Calculated properties

Compound & Space group & Case & Method & Density of states N(E) averaged over approximately E$_{F}$ ± 0.2 eV [states/eV per atom] \\
\hline
intermetallic Pt$_{2}$AgGa$_{2}$ & P-3m1 & - & LAK & 0.320 \\
TiMoS$_{3}$Se & P3m1 & +2.25% [11-20] uniaxial strain, lateral dimensions fixed & r2SCAN+rVV10 & 0.376 \\
intermetallic Ti$_{4}$TaV$_{3}$Mn$_{2}$ & Amm2 & - & HSE03+SOC & 0.889 \\
intermetallic ScTa$_{2}$Ru$_{3}$ & P4/mmm & - & PBEsol+SOC & 0.724 \\